Calculations on tetragonal MnAg2AuS4 (space group I-42m, tetragonal) ((001)-plane biaxial strain: +0.5%) with hybrid DFT (HSE06) yield a lowest Γ-point phonon frequency excluding acoustic modes (imaginary reported as negative) of -37.37 cm-1.